{"compound": "Cu2InZr", "space_group": "Pmmm, no. 47", "method": "r²SCAN", "density of states N(E) averaged over approximately E_F ± 0.2 eV [states/eV per atom]": 0.530, "mean Fermi velocity ⟨v_F⟩ [10⁵ m/s]": 5.977, "ħω_p (directional average) [eV]": 5.901, "directionally averaged resistivity–mean free path product [10⁻¹⁶ Ω m²]": 9.608}
{"compound": "CMo4N4Ta", "space_group": "P3m1, no. 156", "method": "WC", "density of states N(E) averaged over approximately E_F ± 0.2 eV [states/eV per atom]": 0.394}
{"compound": "BCo2LaSn2", "space_group": "P4/mmm, no. 123", "method": "r²SCAN", "density of states N(E) averaged over approximately E_F ± 0.2 eV [states/eV per atom]": 0.375, "spin polarization near the Fermi level [%]": 25.13, "largest on-site spin moment [μB]": 1.068}
{"compound": "HfMo", "space_group": "Cmme, no. 67", "method": "rSCAN", "density of states N(E) averaged over approximately E_F ± 0.2 eV [states/eV per atom]": 0.984, "mean Fermi velocity ⟨v_F⟩ [10⁵ m/s]": 3.929}
{"compound": "AgPd", "space_group": "P-6m2, no. 187", "method": "r²SCAN", "density of states N(E) averaged over approximately E_F ± 0.2 eV [states/eV per atom]": 0.455, "mean Fermi velocity ⟨v_F⟩ [10⁵ m/s]": 6.877, "G_Hill [GPa]": 45.98, "Young's modulus (Voigt–Reuss–Hill average) [GPa]": 124.5, "elastic stiffness constant C11 [GPa]": 214.3, "elastic stiffness constant C12 [GPa]": 113.3}
{"compound": "Cr3Si-type Nb3Sb", "system": "+2.4% biaxial strain in the (110) plane", "method": "r²SCAN", "density of states N(E) averaged over approximately E_F ± 0.2 eV [states/eV per atom]": 0.537, "strain-induced change in total energy [meV/atom]": 18.79, "mean in-plane stress σ_∥ (positive = tensile) [GPa]": 6.598}
{"compound": "AuGaZr", "space_group": "C2/m, no. 12", "method": "AM05", "density of states N(E) averaged over approximately E_F ± 0.2 eV [states/eV per atom]": 0.712}
{"compound": "Cu2VW", "space_group": "Cmmm, no. 65", "system": "on the lattice of VWIr2", "method": "LDA", "density of states N(E) averaged over approximately E_F ± 0.2 eV [states/eV per atom]": 1.088, "mean Fermi velocity ⟨v_F⟩ [10⁵ m/s]": 2.806}
{"compound": "AgCd2Zr", "space_group": "P4/mmm, no. 123", "system": "on the lattice of ZrAgIn2", "method": "GGA-PBEsol", "density of states N(E) averaged over approximately E_F ± 0.2 eV [states/eV per atom]": 1.020, "mean Fermi velocity ⟨v_F⟩ [10⁵ m/s]": 3.433, "ħω_p (directional average) [eV]": 4.541, "in-plane Drude plasma frequency [eV]": 4.464, "ω_p ∥ c [eV]": 4.691, "directionally averaged resistivity–mean free path product [10⁻¹⁶ Ω m²]": 10.16}
{"compound": "AgCu", "space_group": "P63/mmc", "method": "optB88-vdW", "density of states N(E) averaged over approximately E_F ± 0.2 eV [states/eV per atom]": 0.272, "mean Fermi velocity ⟨v_F⟩ [10⁵ m/s]": 8.509}
{"compound": "CrSnO2", "space_group": "P63/mmc", "system": "+1.5% biaxial strain in the (11-20) plane", "method": "LDA (VWN)", "remark": "doubtful: the average over energy may be far from the value at the Fermi level itself, and can even change the other way", "density of states N(E) averaged over approximately E_F ± 0.2 eV [states/eV per atom]": 0.185, "spin polarization near the Fermi level [%]": 46.63}
{"compound": "L1₁-ordered CuPt", "system": "+4.5% biaxial strain in the (11-20) plane", "method": "optB88-vdW", "density of states N(E) averaged over approximately E_F ± 0.2 eV [states/eV per atom]": 0.492, "mean Fermi velocity ⟨v_F⟩ [10⁵ m/s]": 6.900, "strain-induced change in total energy [meV/atom]": 54.32, "mean in-plane stress σ_∥ (positive = tensile) [GPa]": 12.71}
{"compound": "GaTaV", "space_group": "Imma, no. 74", "method": "optB88-vdW", "density of states N(E) averaged over approximately E_F ± 0.2 eV [states/eV per atom]": 0.742}
{"compound": "Ni3W4", "space_group": "P6/mmm, no. 191", "method": "LDA", "density of states N(E) averaged over approximately E_F ± 0.2 eV [states/eV per atom]": 1.151}
{"compound": "Cu2Sb", "space_group": "Fm-3m, no. 225", "method": "r²SCAN", "density of states N(E) averaged over approximately E_F ± 0.2 eV [states/eV per atom]": 0.360, "mean Fermi velocity ⟨v_F⟩ [10⁵ m/s]": 9.389}
{"compound": "CuAl3", "space_group": "Pm-3m", "system": "on the lattice of TiAl3", "method": "HSE", "density of states N(E) averaged over approximately E_F ± 0.2 eV [states/eV per atom]": 0.282, "mean Fermi velocity ⟨v_F⟩ [10⁵ m/s]": 14.48}
{"compound": "BaCu2MgSi2", "space_group": "P-3m1, no. 164", "method": "GGA-PBEsol", "density of states N(E) averaged over approximately E_F ± 0.2 eV [states/eV per atom]": 0.476, "G_Hill [GPa]": 47.33, "Young's modulus (Voigt–Reuss–Hill average) [GPa]": 117.0, "elastic stiffness constant C11 [GPa]": 158.6, "elastic stiffness constant C12 [GPa]": 44.26, "elastic stiffness constant C13 [GPa]": 36.77}
{"compound": "AsNbZr", "space_group": "I4/mmm, no. 139", "system": "+1.6% biaxial strain in the (001) plane", "method": "optB88-vdW", "density of states N(E) averaged over approximately E_F ± 0.2 eV [states/eV per atom]": 0.531, "strain-induced change in total energy [meV/atom]": 8.445, "mean in-plane stress σ_∥ (positive = tensile) [GPa]": 4.312}
{"compound": "BaO6Os2", "space_group": "P-31m, no. 162", "method": "r²SCAN", "density of states N(E) averaged over approximately E_F ± 0.2 eV [states/eV per atom]": 0.581, "G_Hill [GPa]": 29.35, "Young's modulus (Voigt–Reuss–Hill average) [GPa]": 80.09, "elastic stiffness constant C11 [GPa]": 198.4, "elastic stiffness constant C12 [GPa]": 143.2, "elastic stiffness constant C13 [GPa]": 62.17}
{"compound": "Mg2LiNi", "space_group": "P4/mmm", "method": "r²SCAN", "density of states N(E) averaged over approximately E_F ± 0.2 eV [states/eV per atom]": 0.558, "ħω_p (directional average) [eV]": 5.791, "in-plane Drude plasma frequency [eV]": 6.170, "ω_p ∥ c [eV]": 4.946, "directionally averaged resistivity–mean free path product [10⁻¹⁶ Ω m²]": 9.653, "resistivity–mean free path product in the basal plane [10⁻¹⁶ Ω m²]": 9.321}
{"compound": "ordered Mg0.5Zn0.5S0.75Te0.25", "space_group": "Cmmm, no. 65", "method": "AM05", "density of states N(E) averaged over approximately E_F ± 0.2 eV [states/eV per atom]": 0.114}
{"compound": "Cu3Ni", "space_group": "R-3m", "method": "r²SCAN", "density of states N(E) averaged over approximately E_F ± 0.2 eV [states/eV per atom]": 0.485, "mean Fermi velocity ⟨v_F⟩ [10⁵ m/s]": 5.748}
{"compound": "ordered Ba0.5Sr0.5Ga", "space_group": "P4/mmm, no. 123", "method": "r²SCAN", "density of states N(E) averaged over approximately E_F ± 0.2 eV [states/eV per atom]": 0.552, "mean Fermi velocity ⟨v_F⟩ [10⁵ m/s]": 5.961, "ħω_p (directional average) [eV]": 4.581, "in-plane Drude plasma frequency [eV]": 5.165, "ω_p ∥ c [eV]": 3.097, "directionally averaged resistivity–mean free path product [10⁻¹⁶ Ω m²]": 16.82}
{"compound": "Mg2Y2CuAu3", "space_group": "I4mm", "method": "r²SCAN", "density of states N(E) averaged over approximately E_F ± 0.2 eV [states/eV per atom]": 0.490}
{"compound": "Cu2In", "space_group": "I4/mmm", "method": "optB88-vdW", "density of states N(E) averaged over approximately E_F ± 0.2 eV [states/eV per atom]": 0.242, "mean Fermi velocity ⟨v_F⟩ [10⁵ m/s]": 11.77}
{"compound": "L12 TiCo3", "space_group": "Pm-3m", "method": "r2SCAN+rVV10", "remark": "doubtful", "density of states N(E) averaged over approximately E_F ± 0.2 eV [states/eV per atom]": 0.834, "mean Fermi velocity ⟨v_F⟩ [10⁵ m/s]": 2.805, "spin polarization near the Fermi level [%]": -92.25, "largest on-site spin moment [μB]": 1.269}
{"compound": "AlCMo", "space_group": "P4/nmm, no. 129", "system": "on the lattice of NbAlC", "method": "GGA-PBEsol", "density of states N(E) averaged over approximately E_F ± 0.2 eV [states/eV per atom]": 0.500, "ħω_p (directional average) [eV]": 6.002, "in-plane Drude plasma frequency [eV]": 7.160, "ω_p ∥ c [eV]": 2.352, "directionally averaged resistivity–mean free path product [10⁻¹⁶ Ω m²]": 8.931, "resistivity–mean free path product in the basal plane [10⁻¹⁶ Ω m²]": 6.386}
{"compound": "Au2Sn", "space_group": "I4/mcm, no. 140", "method": "SCAN", "remark": "doubtful", "density of states N(E) averaged over approximately E_F ± 0.2 eV [states/eV per atom]": 0.309}
{"compound": "Al3As3Bi2In2", "space_group": "Imm2, no. 44", "method": "AM05", "density of states N(E) averaged over approximately E_F ± 0.2 eV [states/eV per atom]": 0.079}
{"compound": "Hf2ZrAl", "space_group": "P4/mmm", "method": "GGA-PBEsol", "density of states N(E) averaged over approximately E_F ± 0.2 eV [states/eV per atom]": 0.731, "mean Fermi velocity ⟨v_F⟩ [10⁵ m/s]": 2.996, "G_Hill [GPa]": 65.36, "Young's modulus (Voigt–Reuss–Hill average) [GPa]": 164.4, "elastic stiffness constant C11 [GPa]": 171.2, "elastic stiffness constant C12 [GPa]": 87.26}
{"compound": "L12 Cu3Fe", "space_group": "Pm-3m, no. 221", "method": "WC", "remark": "not the ground state", "density of states N(E) averaged over approximately E_F ± 0.2 eV [states/eV per atom]": 1.595, "mean Fermi velocity ⟨v_F⟩ [10⁵ m/s]": 1.532, "spin polarization near the Fermi level [%]": -85.71, "largest on-site spin moment [μB]": 2.603}
{"compound": "ordered In0.75Ga0.25", "space_group": "Pm-3m, no. 221", "method": "GGA-PBEsol", "density of states N(E) averaged over approximately E_F ± 0.2 eV [states/eV per atom]": 0.464}